Calculated properties

Calculations on single F adatom on a freestanding 1T-HfSe2 monolayer with HSE06 (remark: a shallow level, mostly set by the cell's size; depends on the cell's size; such values missed their lab check) yield a (0/-1) charge transition level above the VBM of 0.21 eV, a (0/-1) charge transition level below the CBM of 1.15 eV and a (0/-1) charge transition level relative to the vacuum level of -5.92 eV.
Calculations on Os on Al's site in α-Al2O3 (R-3c) (net spin 1 μB at charge -4 and 2 μB at charge -5, in a metastable form at charge -4) with DD-r²SCAN (remark: one charge is never the lowest (negative U); the same atoms are lower as another defect; an unsure charge correction) yield a (-4/-5) charge transition level above the VBM of 7.57 eV and a (-4/-5) charge transition level below the CBM of 2.58 eV.
Calculations on a Cl_i center in zincblende silicon carbide with r²SCAN with HSE06 band edges (remark: a lower state may be missing) yield a (+1/0) charge transition level above the VBM of 2.14 eV and a (+1/0) charge transition level below the CBM of 0.09 eV.
Calculations on Co_Se point defect in suspended monolayer 2H-WSe2 with dielectric-dependent range-separated hybrid r²SCAN (remark: such values missed their lab check) yield a (+1/0) charge transition level above the VBM of 0.77 eV, a (+1/0) charge transition level below the CBM of 1.81 eV, a (+1/0) charge transition level relative to the vacuum level of -5.00 eV, a (0/-1) charge transition level above the VBM of 1.98 eV, a (0/-1) charge transition level below the CBM of 0.59 eV and a (0/-1) charge transition level relative to the vacuum level of -3.78 eV.
Calculations on Na on Al's site in MgAl2O4 spinel (Fd-3m) with DD-RSH-CAM (remark: the host's gap may be too wide) yield a (+2/0) charge transition level above the VBM of 1.77 eV and a (+2/0) charge transition level below the CBM of 7.46 eV.
Calculations on a C_O center in monoclinic hafnium oxide (P21/c) (on O bonded to 3 Hf at 2.08 Å on average, magnetization 1 μB per cell at charge +3 and 0 μB per cell at charge +2) with DD-r²SCAN (remark: it has rearranged away from the named sites; one charge is never the lowest (negative U); the spin is unsure) yield a (+3/+2) charge transition level above the VBM of 3.50 eV and a (+3/+2) charge transition level below the CBM of 3.08 eV.
Calculations on Cr on Zr's site in monoclinic ZrO2 (P21/c) with HSE06 (remark: less sure for a partly filled d or f shell; the host's gap may be too narrow; this method missed its lab check) yield a (-1/-2) charge transition level above the VBM of 4.40 eV and a (-1/-2) charge transition level below the CBM of 0.87 eV.
Calculations on the sulfur vacancy in an isolated 2H-phase WS2 monolayer stretched biaxially by 2% with r²SCAN+rVV10 (remark: such values missed their lab check) yield a (0/-1) charge transition level above the VBM of 1.52 eV, a (0/-1) charge transition level below the CBM of -0.05 eV and a (0/-1) charge transition level relative to the vacuum level of -4.30 eV.